* AuSe (gold monoselenide) (Fmmm, no. 69): r²SCAN+D4 energy of exfoliation 20.8 meV/Å²